Simulation summary

| crystal | case | method | remark | result |
|---|---|---|---|---|
| reaction Al(CH3CH(CH2)CH3)(iPr-amd)* → Al(iPr-amd)* + CH3CH(CH2)CH3* on Al/Co-terminated CoAl(110) | iPr-amd: N,N'-diisopropylacetamidinate | r²SCAN+rVV10//rev-vdW-DF2 | the same calculation in rev-vdW-DF2 missed its lab check; the slab's lower magnetic state isn't used; the top lies below the separated reactants or products | activation barrier from the adsorbed reactant -0.03 eV |
| dissociation of adsorbed SiH₃F into adsorbed SiH₂F and H on W(110) | - | optB88-vdW//rev-vdW-DF2 | the same calculation in rev-vdW-DF2 missed its lab check; it probably has a faster way to split | activation barrier from the adsorbed reactant 0.04 eV; energy of the transition state relative to the gas-phase reactant -2.45 eV |
| dissociation of adsorbed CH₃CH(CH₃)O into adsorbed CH₃C(CH₃)O and H on Ni(111) | - | r²SCAN+rVV10//rev-vdW-DF2 | the same calculation in rev-vdW-DF2 missed its lab check | activation barrier from the adsorbed reactant 0.96 eV |
| dissociation of adsorbed RuOF₄ into adsorbed RuF₄ and O on Ru(0001) | - | RPBE//rev-vdW-DF2 | the saddle has no imaginary mode on a rigid slab | activation barrier from the adsorbed reactant 0.04 eV; energy of the transition state relative to the gas-phase reactant -2.94 eV |
| loss of one CH₃CH(CH₂)CH₃ ligand from Al(CH₃CH(CH₂)CH₃)2(acac)* to form Al(CH₃CH(CH₂)CH₃)(acac)* and CH₃CH(CH₂)CH₃* on the Al/Ir termination of IrAl(110) | acac: acetylacetonate | r²SCAN+rVV10//rev-vdW-DF2 | the same calculation in rev-vdW-DF2 missed its lab check; DFT didn't follow the whole path | activation barrier from the adsorbed reactant 0.25 eV; energy of the transition state relative to the gas-phase reactant -2.03 eV |
| dissociation of adsorbed AlHCl₂ into adsorbed AlHCl and Cl on Rh(111) | - | r²SCAN+rVV10//rev-vdW-DF2 | the same calculation in rev-vdW-DF2 missed its lab check; the slab's lower magnetic state isn't used | activation barrier from the adsorbed reactant 0.15 eV; energy of the transition state relative to the gas-phase reactant -3.16 eV |
| AlCp(N(CH₃)₂)2(ad) → Al(N(CH₃)₂)2(ad) + Cp(ad) on NiAl(110) (Al/Ni-terminated) | - | r²SCAN+rVV10//rev-vdW-DF2 | the same calculation in rev-vdW-DF2 missed its lab check | activation barrier from the adsorbed reactant 0.79 eV; energy of the transition state relative to the gas-phase reactant -1.90 eV |
| the reaction Ti(CH3CH(CH3)O)* → Ti(CH3C(CH3)O)* + H* on Al-terminated γ-TiAl(110) | - | r²SCAN+rVV10//rev-vdW-DF2 | the same calculation in rev-vdW-DF2 missed its lab check; the energy of spin polarization is rev-vdW-DF2's; the barrier may be too low, as DFT didn't follow the whole path; the slab's lower magnetic state isn't used | activation barrier from the adsorbed reactant 0.75 eV |
| acac-release step SiH₃OC(CH₃)(CHC(CH₃)(O))* ⟶ acac* + SiH₃* at the Co(0001) surface | acac: acetylacetonate | rev-vdW-DF2 | this method missed its lab check; a lower, chelated state may have been missed; the path may rise further; it probably has a faster way to split; only an estimate, as no saddle converged; further bonds break past the saddle | activation barrier from the adsorbed reactant 0.10 eV |
| dissociation of adsorbed SiF₂ into adsorbed SiF and F on Ir(211) | - | rev-vdW-DF2 | this method missed its lab check | activation barrier from the adsorbed reactant 0.81 eV; energy of the transition state relative to the gas-phase reactant -2.55 eV |
| dissociation of adsorbed CCHCHCHCC into adsorbed CHCHCHC and C2 on the Al-terminated Al₃Ti(110) surface | - | rev-vdW-DF2 | this method missed its lab check; the barrier may be too low, as DFT didn't follow the whole path | activation barrier from the adsorbed reactant 1.01 eV |
| dissociation of adsorbed CH₃CCH into adsorbed CH₃CC and H on Mo(111) | - | rev-vdW-DF2 | this method missed its lab check | activation barrier from the adsorbed reactant 0.54 eV; energy of the transition state relative to the gas-phase reactant -2.65 eV |
| ring opening of adsorbed cyclo[CCCHCHCH] to adsorbed CCHCHCHC on Si-terminated NiSi₂(111) | - | optB88-vdW//rev-vdW-DF2 | the same calculation in rev-vdW-DF2 missed its lab check | activation barrier from the adsorbed reactant 2.56 eV |
| reaction Al(MeCp)I* → Al(MeCp)* + I* on Al/Sc-terminated Al3Sc(111) | - | RPBE//rev-vdW-DF2 | an adsorbate has partly split | activation barrier from the adsorbed reactant 0.00 eV |
| the reaction COOH* → CO* + OH* on Si-terminated C49-TiSi2(021) (axes a < c < b) | - | r²SCAN+rVV10//rev-vdW-DF2 | the same calculation in rev-vdW-DF2 missed its lab check | activation barrier from the adsorbed reactant 0.95 eV |
| the reaction CH3CHCHC* → CH2CHCHC* + H* on Si-terminated tetragonal WSi2(112) | - | r²SCAN+rVV10//rev-vdW-DF2 | the same calculation in rev-vdW-DF2 missed its lab check | activation barrier from the adsorbed reactant 1.29 eV |
| reaction Ti(CH3CH(CH3)OH)(CH3CH(CH3)O)(NH2)* → Ti(CH3CH(CH3)O)(NH2)* + CH3CH(CH3)OH* on N/Ti-terminated TiN(100) | - | optB88-vdW//rev-vdW-DF2 | the same calculation in rev-vdW-DF2 missed its lab check | activation barrier from the adsorbed reactant 0.32 eV |
| dissociation of adsorbed CH₂CHC into adsorbed CHCHC and H on the Co/Si-terminated CoSi(100) surface | - | RPBE//rev-vdW-DF2 | the saddle is mainly another motion than the bond's breaking | activation barrier from the adsorbed reactant 0.95 eV |
| elementary step cyclo[C(CH₂CH₃)(SiI₃)CHCHCHCH]* ⟶ cyclo[C(CH₂CH₃)(SiI₂)CHCHCHCH]* + I* on the Ni-terminated (100) facet of δ-Ni₂Si in the cell setting b < a < c | - | RPBE//rev-vdW-DF2 | - | activation barrier from the adsorbed reactant 0.73 eV; energy of the transition state relative to the gas-phase reactant 0.36 eV |
| cyclo[CH(SiH₃)CHCHCHCH]* to cyclo[CH(SiH₂)CHCHCHCH]* + H* over Ru/Si-terminated CsCl-type RuSi(110) | - | optB88-vdW//rev-vdW-DF2 | the same calculation in rev-vdW-DF2 missed its lab check; it probably has a faster way to split | activation barrier from the adsorbed reactant 0.28 eV; energy of the transition state relative to the gas-phase reactant -1.85 eV |
| reaction Ni(CH2CHCH2)(Cp)* → Ni(CH2CHCH2)* + (Cp)* on Ni/Si-terminated NiSi(010) (axes b < a < c) | - | optB88-vdW//rev-vdW-DF2 | the same calculation in rev-vdW-DF2 missed its lab check; the path may rise further; only an estimate, as no saddle converged | activation barrier from the adsorbed reactant 0.09 eV; energy of the transition state relative to the gas-phase reactant -2.12 eV |
| H atom transfer from adsorbed CH₂NH₂ to the Al-terminated θ-CuAl₂(001) surface, leaving CH₂NH* | - | rev-vdW-DF2 | this method missed its lab check | activation barrier from the adsorbed reactant 0.94 eV |
| SiH₂F_ads → SiHF_ads + H_ads on silicon-terminated TaSi₂(10-12) | - | RPBE//rev-vdW-DF2 | the surface itself rearranges | activation barrier from the adsorbed reactant 0.32 eV |
| surface reaction BH₂N(C(CH₃)(NCH(CH₃)₂))(CH(CH₃)₂)(ads) → iPr-amd(ads) + BH₂(ads) on Cu(111) | iPr-amd: N,N'-diisopropylacetamidinate | rev-vdW-DF2 | this method missed its lab check | activation barrier from the adsorbed reactant 1.21 eV; energy of the transition state relative to the gas-phase reactant 0.15 eV |